Calculated properties

1. monoclinic CsRbO (#11): DFT-HSE06 calculated least direct gap 2.77 eV
2. tetragonal CsRb<sub>2</sub>OCl (#140): DFT-HSE06 calculated least direct gap 1.70 eV, density 3.56 g/cm³, energy above competing phases 31 meV/atom